Computed values

## Y2Sc5AlN8 (C2/m)
HSE results
theoretical largest gap near EF: 1.181 eV
theoretical gap between the highest occupied and lowest unoccupied levels: 1.181 eV

## Be1 Se2 Te1 Zn2 (P3m1, trigonal), Zn(Te)^×, 24 atoms per supercell
GGA-PBEsol results
theoretical largest gap near EF: 1.125 eV
theoretical gap between the highest occupied and lowest unoccupied levels: 0.178 eV

## Sr2CrTaO6 (strontium chromium tantalum oxide) (I4/m, tetragonal), Rb(Sr), 1/8 substitution
HSEsol results
remark: not the ground state
theoretical largest gap near EF: 3.189 eV
theoretical gap between the highest occupied and lowest unoccupied levels: 0.000 eV
total spin magnetic moment of the cell: 11 Bohr magnetons
maximum spin magnetic moment on a single atom: 2.399 Bohr magnetons

## Ge4 Se1 Sn2 Te5 (Pm, monoclinic), Pb(Ge) (next to 6 Te), 1/8 substitution
HSE results
theoretical largest gap near EF: 0.448 eV
theoretical gap between the highest occupied and lowest unoccupied levels: 0.448 eV

## Ga8Te3SeS4 (P1), neutral Ga interstitial, 32-atom cell
HSE06+D3(BJ) results
theoretical largest gap near EF: 1.458 eV
theoretical gap between the highest occupied and lowest unoccupied levels: 0.000 eV

## K4AuCuAs2 (potassium gold copper arsenide) (C2/m, monoclinic)
r2SCAN+SOC results
theoretical largest gap near EF: 1.234 eV
theoretical gap between the highest occupied and lowest unoccupied levels: 1.234 eV

## stannite-type Cu2HgSiTe4
r2SCAN0 results
theoretical largest gap near EF: 1.576 eV
theoretical gap between the highest occupied and lowest unoccupied levels: 1.576 eV

## beta-divanadium pentoxide, Pb(V) (4-fold site), 1/8 substitution
HSE06+D3(BJ) results
theoretical largest gap near EF: 2.342 eV
theoretical gap between the highest occupied and lowest unoccupied levels: 2.342 eV
total spin magnetic moment of the cell: 1 Bohr magnetons
maximum spin magnetic moment on a single atom: 0.763 Bohr magnetons
experimental value: undoped V2O5 (Pmmn): band gap 2.24 eV (single crystal, semiconducting state)